Computed values

TaCdAg intermetallic (space group P4/nmm) by r²SCAN => average DOS within approximately ±0.2 eV of the Fermi level 0.596 states/eV per atom, Drude plasma energy ħω_p averaged over directions 4.948 eV, ab-plane unscreened plasma frequency 5.647 eV, intraband plasma energy for polarisation parallel to the c axis 3.107 eV, mean ρ$_0$ × λ over crystal directions 12.62 10⁻¹⁶ Ω m², resistivity–mean free path product in the basal plane 9.767 10⁻¹⁶ Ω m²
Mo$_2$Co intermetallic (space group I4/mcm), in the Ta$_2$Co lattice by rVV10 => average DOS within approximately ±0.2 eV of the Fermi level 1.291 states/eV per atom
HfTiOS (space group P6$_3$mc) by GGA-PBEsol => average DOS within approximately ±0.2 eV of the Fermi level 0.446 states/eV per atom, Hill-averaged shear modulus G$_H$ 89.72 GPa, VRH-averaged elastic modulus E 232.4 GPa, elastic stiffness coefficient c$_{11}$ 279.4 GPa, elastic stiffness coefficient c$_{12}$ 130.8 GPa, elastic stiffness coefficient c$_{13}$ 147.3 GPa
indium yttrium oxide InYO$_2$ (space group P6$_3$/mmc), in the InBiO$_2$ lattice by GGA-PBEsol => average DOS within approximately ±0.2 eV of the Fermi level 0.186 states/eV per atom
AgZn$_2$Al intermetallic (space group I$\bar{4}$m2) by GGA-PBEsol => average DOS within approximately ±0.2 eV of the Fermi level 0.313 states/eV per atom, avg. Fermi velocity v$_F$ 11.57 10⁵ m/s, Hill-averaged shear modulus G$_H$ 8.86 GPa, VRH-averaged elastic modulus E 25.77 GPa, elastic stiffness coefficient c$_{11}$ 134.5 GPa, elastic stiffness coefficient c$_{12}$ 79.87 GPa
CaGa$_6$ intermetallic (space group P4/mmm), in the SrGa$_6$ lattice by r²SCAN => average DOS within approximately ±0.2 eV of the Fermi level 0.302 states/eV per atom
GdAuZn2Ga (space group I-4m2) by r²SCAN => average DOS within approximately ±0.2 eV of the Fermi level 0.463 states/eV per atom, near-E$_F$ spin polarization -0.71 %, maximum local spin moment 7.207 μ_B
V$_2$BC (space group Amm2), in the Ti$_2$BC lattice by rVV10 => average DOS within approximately ±0.2 eV of the Fermi level 0.652 states/eV per atom, avg. Fermi velocity v$_F$ 3.266 10⁵ m/s